crystal	symmetry	system	functional	result
Ca$_2$NbN$_3$	C2/c, monoclinic	under biaxial strain of -3% in the (010) plane	B1WC	calculated energy gap 3.17 eV
C$_4$H$_6$Cl$_{10}$Si$_4$	P$\bar{1}$, triclinic	under an applied pressure of 8 GPa	r2SCAN+D3(BJ)	distance from H to its farthest first-shell neighbor 1.093 Å; relative volume change -25.00 %